RPBE//rev-vdW-DF2 gives the Langmuir–Hinshelwood step cyclo[C(CH₂CH)CH(O)CHCHCHCH](a) + O(a) → cyclo[C(CHCH)CH(O)CHCHCHCH](a) + OH(a) over Ru(101̄1) (remark: not checked against measurements) a reaction energy with each species adsorbed separately of 0.16 eV. RPBE//r²SCAN+rVV10 predicts that the reaction SiMe3Cl → C3H8ClSi* + H* (by C-H scission; SiMe3Cl = chlorotrimethylsilane) on bare Mo(110) (1.12 nm² cell) (remark: not checked against measurements) has a reaction energy with the products still adsorbed and the surface annealed, referenced to the separated reactants of -0.10 eV.